First-principles data

When PtPd3 [I4/mmm, #139] is calculated with DFT-r2SCAN, the d ln μ/d ln V of the magnetic moment μ is 1.16 and the modulus of hydrostatic compression is 204 GPa.